When Si2Se3O [No. 5] is calculated with DFT (PBEsol), the low-frequency dielectric constant is 8.0. We ran DFT (r2SCAN) on Ga2SiSe [No. 122] (biaxial ε_∥ = -0.5%, (100) plane) and found that its low-frequency dielectric constant is 14.2. When Mg2SnGe2O8 [No. 12] is calculated with DFT (r2SCAN), the low-frequency dielectric constant is 10.2. We ran DFT (r2SCAN) on Cd4MgS4Se [R3m] (+2.4% biaxial strain in the (11-20) plane, other dimensions held) (remark: doubtful) and found that its low-frequency dielectric constant is 9.3. We ran DFT (PBEsol) on ScAuO2 [R-3m] and found that its low-frequency dielectric constant is 15.0. We ran r2SCAN+D3(BJ) on diboron trisulfide (B2S3) [No. 36] and found that its low-frequency dielectric constant is 8.0. We ran DFT (PBEsol) on YScIn2N4 [Cm] (remark: doubtful) and found that its low-frequency dielectric constant is 44.6. When KTiF5 [Immm] is calculated with BLYP+U, the low-frequency dielectric constant is 13.6.